First-principles data

## rhombohedral Ru$_{5}$Ir (space group R32)
r2SCAN results
a: 4.699 Å
cell parameter along the c axis: 12.86 Å

## (100) orthorhombic PtNi$_{2}$Al$_{3}$ surface (space group Cmmm), thickness t = 6.2 Å
rev-vdW-DF2 results
work function Φ: 5.0 eV

## (101) tetragonal cuprous mercuric iodide surface, thickness t = 16.7 Å
HSE06 results
electron affinity χ: 4.3 eV

## tetragonal SrPbGe$_{2}$O$_{6}$ (space group P4/mmm), neutral O vacancy defect (site 1 of 2), supercell of 30 atoms
PBEsol results
remark: doubtful: the average over energy may be far from the value at the Fermi level itself, and can even change the other way
density of states within about 0.4 eV of the Fermi energy: 0.006 states/eV per atom